* ZB indium phosphide, Ga interstitial migration, path: the lowest for long-range travel, charge +1: DFT (r2SCAN) (remark: this method missed its lab check) lowest eigenvalue of the saddle-point elastic dipole tensor relative to the orientation-averaged ground state (positive for lattice expansion) -5.4 eV, intermediate principal value of the saddle-point elastic dipole tensor relative to the orientation-averaged ground state (positive = expansive) 4.5 eV, largest eigenvalue of ΔPij = Pij(saddle) − ⟨Pij(ground state)⟩ averaged over orientations (positive for lattice expansion) 4.5 eV
* alpha-quartz germanium dioxide, Zn interstitial migration, path: the lowest for long-range travel along one line, charge +2: DFT (r2SCAN) (remark: a rival form or path lies close; not checked against measurements) lowest eigenvalue of the saddle-point elastic dipole tensor relative to the orientation-averaged ground state (positive for lattice expansion) -2.4 eV, intermediate principal value of the saddle-point elastic dipole tensor relative to the orientation-averaged ground state (positive = expansive) -2.3 eV, largest eigenvalue of ΔPij = Pij(saddle) − ⟨Pij(ground state)⟩ averaged over orientations (positive for lattice expansion) 3.1 eV
* baddeleyite (zirconia), Pt interstitial migration, path: the lowest for long-range travel along one line, charge +2: DFT (PBEsol) (remark: a rival form or path lies close; not checked against measurements) lowest eigenvalue of the saddle-point elastic dipole tensor relative to the orientation-averaged ground state (positive for lattice expansion) -2.2 eV, intermediate principal value of the saddle-point elastic dipole tensor relative to the orientation-averaged ground state (positive = expansive) 14.0 eV, largest eigenvalue of ΔPij = Pij(saddle) − ⟨Pij(ground state)⟩ averaged over orientations (positive for lattice expansion) 17.8 eV